Simulation summary

Crystal & Case & Theory & Shortest adsorbate-surface H(ads)···Hf(surf) contact (non-bonded) [Å] & Largest Δr(Si–N) upon adsorption [Å] \\
\hline
SiMe2(NMe2)2 adsorbed on chlorinated monoclinic HfO2(-111), with 2.3 terminal Cl and 6.9 bridging Cl per nm² & non-dissociative adsorption, θ = 0.76 nm⁻² & r2SCAN+rVV10 & 3.51 & 0.013 \\